rev-vdW-DF2//r2SCAN+rVV10 predicts that the reaction Zr(Me2amd)2* + 2 F* → Zr vacancy + ZrF2(Me2amd)2(g) (Me2amd = N,N'-dimethylacetamidinate) at a top Zr atom (originally bonded to 6 F; already out on the surface, 6.4 Å from its lattice site) on surface-fluorinated monoclinic ZrO2(-111) (F coverage: 18.0 atoms/nm²) (after surface restructuring, in a cell of 1.33 nm²) (remark: not checked against measurements; includes a rearrangement of the surface; the last uptake includes an O atom's return to its site; the surface has many rebuilt forms, and lower ones may exist; the surface is metastable, as it has a lower form) has a ΔE_des of the etch product of 3.25 eV.